{"compound": "NiY2O4", "space_group": "I4/mmm, no. 139", "method": "r2SCAN meta-GGA", "formation energy [eV/atom]": -2.9}
{"compound": "B2 WMo", "method": "GGA-PBE", "formation energy [eV/atom]": 0.0}